| Crystal | Space group | System | Theory | Electronic DOS in a window of about ±0.4 eV centered on the Fermi energy [states/eV per atom] | Spin polarisation of the electronic states near the Fermi level [%] | Total spin moment per cell [μB] | Largest single-site spin moment (m_max) [μB] |
|---|---|---|---|---|---|---|---|
| cubic MgPrNi₄ | F-43m | neutral Ni on the Mg site, 24 atoms/cell | DFT (PBEsol) | 1.906 | 69.28 | 3.135 | 1.590 |